DFT results

- hydroxyl-covered β-Ga2O3(010) surface bearing 5.8 terminal and 5.8 bridging OH groups nm⁻², reaction O-H* + Ti(NMe2)4 → O-Ti(NMe2)3* + HNMe2 (first ligand exchange), 1.37 nm² surface cell: r2SCAN+rVV10 formed Ti-O bond length in the final state (FS) 1.82 Å